Compound & Space group & Theory & Result \\
\hline
Y$_{3}$Ga$_{5}$ & Cmcm, orthorhombic & r²SCAN & formation energy per atom -0.73 eV atom⁻¹ \\
Cs$_{3}$PuO$_{4}$(OH)$_{2}$·3H$_{2}$O & C2/c, monoclinic & r2SCAN shifted to the HSE06 gap & 589 nm refractive index along an indicatrix axis inclined at 6° to a 1.65; refractive index along the b axis at 589 nm 1.76; index of refraction at 589 nm almost perpendicular to the ab-plane 1.81 \\
La$_{2}$Ni$_{6}$B & R$\bar{3}$m, rhombohedral & r²SCAN & EFG tensor eigenvalue V$_{zz}$ for La -6.55 ×10²¹ V/m²; quadrupole asymmetry parameter for lanthanum 0.00; unsigned quadrupole coupling constant (QCC) of La 32.6 MHz; maximum lanthanum nuclear quadrupole resonance (NQR) frequency 6.99 MHz; EFG tensor eigenvalue V$_{zz}$ for Ni -3.92 ×10²¹ V/m²; quadrupole asymmetry parameter for nickel 0.86 \\
Na$_{2}$BiPuO$_{6}$ & R3, rhombohedral & r2SCAN shifted to the HSE06 gap & static index of refraction (electronic only) 2.60; electronic part of the relative permittivity (ε$_{el}$) 6.76; refractive index n (λ = 589 nm) 3.30; long-wavelength birefringence 0.045; birefringence at a wavelength of 589 nm 0.495; direct optical absorption onset E$_{onset}$ at 1 μm⁻¹ 1.83 eV \\
K2Ni3Se4 & Fmmm & r²SCAN & effective electron mass in the a direction 0.66 m₀; electron effective mass along c 0.90 m₀; electron effective mass along [010] 1.7 m₀ \\
CuCoIrO$_{6}$ & P31c, trigonal & r2SCAN+U & volume per atom 9.8 Å³/atom \\
HgGaBr & P3m1, trigonal & r2SCAN+rVV10 & abs. cross section per particle volume (small sphere in water, 400–700 nm) 5.5 μm²/μm³; abs. cross section per particle volume (small sphere in water, 700–1350 nm) 0.39 μm²/μm³ \\
Rb$_{5}$GdO$_{4}$ & Pmmn, orthorhombic & r2SCAN+rVV10 shifted to the HSE06 gap & static index of refraction (electronic only) 1.71; electronic part of the relative permittivity (ε$_{el}$) 2.93; refractive index n (λ = 589 nm) 1.75; long-wavelength birefringence 0.022; birefringence at a wavelength of 589 nm 0.026; V-number 25 \\